Ta2ReS6 (Cm)
functional: rev-vdW-DF2
cell volume per atom: 18.5 Å³ per atom

YbZnH3 (Pm-3m)
functional: r2SCAN meta-GGA
cell volume per atom: 10.3 Å³ per atom